formula & space group & theory & result & expt. \\
\hline
nickel orthovanadate (Ni$_{3}$V$_{2}$O$_{8}$) & R-3m, no. 166 & r2SCAN+U & density 4.86 g/cm³; energy above competing phases 19 meV/atom & Ni3V2O8 (Cmce): density = 4.86 g/cm³ (powder, X-ray density, X-ray and neutron diffraction) \\
Fe1 Mn1 Os2 & Cmcm, no. 63 & DFT-r2SCAN & density 15.60 g/cm³; energy above competing phases 46 meV/atom; cohesive energy 6.00 eV/atom; states at Fermi level 0.57 per eV per atom & - \\
Co2TiSi & Fm-3m & DFT-r2SCAN & density 6.90 g/cm³; energy above competing phases -98 meV/atom; cohesive energy 5.39 eV/atom; states at Fermi level 0.20 per eV per atom & - \\
As8 S5 Se1 & P1, no. 1 & r2SCAN+rVV10 & density 3.69 g/cm³; energy above competing phases 23 meV/atom; cohesive energy 3.15 eV/atom & - \\
Cs2 N4 Sn2 W1 & R-3, no. 148 & r2SCAN+rVV10 & density 5.54 g/cm³; energy above competing phases 107 meV/atom; cohesive energy 4.37 eV/atom & - \\
B6 Ca3 Ge2 O18 Si1 & P-1, no. 2 & DFT-r2SCAN & density 3.65 g/cm³; cohesive energy 6.26 eV/atom & - \\
HoRh2P2 & I4/mmm & DFT-r2SCAN & density 9.17 g/cm³; energy above competing phases 68 meV/atom; states at Fermi level 0.42 per eV per atom & - \\
GaTaMo2Te3 & P21/m & r2SCAN+rVV10 & density 7.88 g/cm³; energy above competing phases 142 meV/atom; cohesive energy 4.62 eV/atom & - \\
strontium monoaluminate (SrAl$_{2}$O$_{4}$) & Pnma, no. 62 & DFT-r2SCAN & density 4.80 g/cm³; energy above competing phases 162 meV/atom; cohesive energy 6.07 eV/atom & - \\
Hf3Nb4C5 & P-1 & DFT-r2SCAN & density 9.86 g/cm³; energy above competing phases 61 meV/atom; cohesive energy 7.68 eV/atom; states at Fermi level 0.38 per eV per atom & - \\
NaNbMo3Se6S2 & P63/mmc & r2SCAN+rVV10 & density 5.38 g/cm³; energy above competing phases 26 meV/atom; cohesive energy 4.66 eV/atom & - \\
lithium zirconium oxide (Li$_{2}$ZrO$_{3}$) & C2/m, no. 12 & DFT-r2SCAN & density 4.11 g/cm³; energy above competing phases 34 meV/atom; cohesive energy 5.82 eV/atom & Li2ZrO3 (C2/c): density = 4.15 g/cm³ \\